First-principles data

PrCu2Ge2 (praseodymium copper germanide) (I4/mmm), (112) facet; the study of adsorption in HSE06+D4 (starting from r²SCAN's structures); ΔE_ads(COOH) at the HSE06-D4 level -1.66 eV; ΔE_ads(HCOO) at the HSE06-D4 level -2.62 eV; COOH adsorption energy minus HCOO adsorption energy using HSE06 with Grimme's D4 dispersion correction 0.954 eV
Ti3Ni7 intermetallic (C2/m); DFT-r2SCAN; formation energy -0.41 eV atom⁻¹